DFT results

melt-quenched amorphous ZrO₂, Nᵢ, averaged over sites; DFT-HSE06 (remark: this method missed its lab check; a learned potential made the glass); vertical CTL (-2 → -1) vs. VBM 0.73 eV; vertical CTL (-2 → -1) depth from the CBM 4.46 eV; vertical CTL (-2 → -3) vs. VBM 4.03 eV; vertical CTL (-2 → -3) depth from the CBM 1.18 eV; vertical CTL (-3 → -2) vs. VBM 1.34 eV; vertical CTL (-3 → -2) depth from the CBM 3.84 eV